Pb2 S1 Se1, 2D form, -1.6% biaxial strain in its plane by DFT (LDA) (remark: doubtful) -> CBM depth below vacuum 3.10 eV
C3 Hf1 Ta2 V1 (space group #160) by MS0 -> density of electronic states g(E) within roughly 0.2 eV on either side of the Fermi level 0.615 states/eV per atom
Ag1 La2 Pd2 (space group #65), -3% biaxial strain in the (001) plane, other dimensions held by CHGNet 0.3.0 (machine-learned potential) -> energy difference ΔE with respect to the unstrained lattice 22.95 meV per atom, ⟨σ_∥⟩ (tension positive) -5.353 GPa
Zr2TiCo3Cu6 (space group Fmmm) by DFT-HSE06 -> density of electronic states g(E) within roughly 0.4 eV on either side of the Fermi level 0.273 states/eV per atom
Ru4 Si6 Y1 (space group #121) by HSE12 -> density of electronic states g(E) within roughly 0.4 eV on either side of the Fermi level 0.283 states/eV per atom
C2 La1 Ru1 (space group #76) by DFT-PBEsol -> V/N 14.6 Å3/atom
Fe1 Ge3 Ir4 La2 (space group #115) by optB88-vdW (remark: not the ground state) -> magnetization M 0.25 μ_B/atom
Br1 H3 Pb1 (space group #36) by HSE06+BSE -> E_B of the lowest-lying direct exciton 0.541 eV, optical gap (lowest bright exciton) 3.867 eV, refractive index at 589 nm including excitonic effects 2.156